DFT results

Within hybrid DFT (HSE06), hydrogen interstitial close to the amorphous HfO2/amorphous In3GaZn2O8 interface (3.0 Å into the amorphous In3GaZn2O8 from interface 1, bonded to 1 O at charge +1, bonded to 1 Ga + 1 In at charge -1) (remark: one site in one model; one charge is only metastable; this method missed its lab check) is found to have a (+1/0) charge transition level above the a-In3GaZn2O8 VBM of 5.23 eV, a trap level (+1/0) below E_C of a-In3GaZn2O8 of -2.97 eV, a (+1/0) charge transition level above the a-HfO2 VBM of 5.53 eV, a trap level (+1/0) below E_C of a-HfO2 of 0.03 eV, a (+1/-1) charge transition level above the a-In3GaZn2O8 VBM of 3.33 eV and a trap level (+1/-1) below E_C of a-In3GaZn2O8 of -1.06 eV.

Within TASK, an O vacancy with added N near the interface of amorphous Al2O3 on amorphous In3GaZn2O8 (0.4 Å into the amorphous Al2O3 from interface 2) (remark: one site in one model; a metastable level in HSE06; includes a wider rearrangement of the stack; the same calculation in HSE06 missed its lab check) is found to have a (+4/+3) charge transition level above the a-In3GaZn2O8 VBM of 0.79 eV, a (+3/+2) charge transition level above the a-In3GaZn2O8 VBM of 0.42 eV and a (+2/+1) charge transition level above the a-In3GaZn2O8 VBM of 1.92 eV.